First-principles data

According to rev-vdW-DF2, AsSeI (Pnma, No. 62) has a magnetization M of 0.00 μB per atom.
According to PBEsol with the coupling to phonons, Bi2Rb (Fd-3m, No. 227) has a Sommerfeld coefficient of 5.76 mJ/(mol K²).
According to r2SCAN+rVV10, SnZnPo2 (P3m1, No. 156) has a density ρ of 7.44 g cm⁻³, a ΔE vs. competing phases of 58 meV/atom and a cohesive energy Ec of 2.66 eV per atom.
According to linear response in PBEsol, RuLaGe (P4/nmm, No. 129) has a λe-ph of 0.50.